Q: What does rev-vdW-DF2 give for interstitial F in the subsurface of Si/Ti-terminated Ti5Si3(0001) (F in its lowest-energy position at 2.15–4.3 Å depth, 2.1 atoms nm⁻²)?
A: The lowest of the three F normal-mode frequencies in a rigid host is 247 cm⁻¹, the middle of three vibrational eigenfrequencies with only the F atom free to move is 249 cm⁻¹ and the highest of the three F normal-mode frequencies in a rigid host is 256 cm⁻¹.

Task: estimate the rev-vdW-DF2 result for the band of the antisymmetric Hf-O stretch of O bonded to three Hf and Si (one mode per cell) at the reacting site after the step O-H* + SiH3(NSi2H6) → O-SiH3* + disilazane on hydroxylated m-HfO2(-111) with 2.3 terminal and 2.3 bridging OH groups per nm² (cell covering 1.3 square nanometres) (remark: such values missed their lab check in r2SCAN+rVV10; the product may have lower forms; less sure, as it couples to atoms that were held).
Answer: harmonic normal-mode frequency 475 cm⁻¹

Q: What does transition-state theory on r2SCAN+rVV10 give for the reaction P=O + H2 → P(H)-OH of one molecule with one P=O bond in borophosphosilicate glass with three B and two P to 14 Si (modelled as Si28B6P4O75) (at one 1.45 Å bond picked for a low product, with the attacked P bonded to 4 O, and the double bond's O to 1 P) (remark: not checked against measurements; the glass is a bond-switching model; other bonds change too; no tunnelling or back reaction)?
A: The log₁₀ A (pre-exponential factor A in s⁻¹, with zero-point correction, 900 °C) is 12.1.

Q: What does DFT (r2SCAN) give for a Hf atom (bonded to 4 O at 2.02 to 2.18 Å and 1 C at 2.34 Å; 1.8 Å from the defect's centre; 2.4 Å into the monoclinic HfO2(001) from the electrode's outer plane) at an O vacancy (2.1 Å into the monoclinic HfO2(001) from the electrode's outer plane) in a stack of TaC–monoclinic HfO2–TaC junction with all three layers (001)-oriented (remark: one small model of the interface; the stack has a lower, rebuilt form; atoms move off their sites)?
A: The net atomic charge of Hf from Bader analysis of the ground state is 2.21 e and the electron gain on the core-hole atom in bands within about 1 eV of the Fermi level is 0.47.